Simulation summary

Q: What does PBEsol give for Ca2Au4Zn3Ga (space group P-4m2) (uniaxially strained by -1.5% along [110])?
A: The energy relative to the unstrained cell is 0.691 meV/atom and the uniaxial stress, positive in tension is -0.743 GPa.

Q: What does MACE-MPA-0 (machine-learned potential) give for MnNi5 (space group P-62m) (-2.25% biaxial strain in the (0001) plane)?
A: The energy relative to the unstrained cell is 14.00 meV/atom and the mean in-plane stress, positive in tension is -9.508 GPa.

Task: estimate the Stillinger-Weber (force field) result for HgZn4S3Se2 (space group Imm2) (+1.2% (100) biaxial strain).
Answer: energy relative to the unstrained cell 2.318 meV/atom and mean in-plane stress, positive in tension 1.385 GPa

Q: What does r2SCAN give for Pt2Si3 (space group P6_3/mmc) ((10-10) biaxial strain, ε∥ = +3%, ε⊥ = 0) (remark: doubtful)?
A: The energy relative to the unstrained cell is 34.42 meV/atom.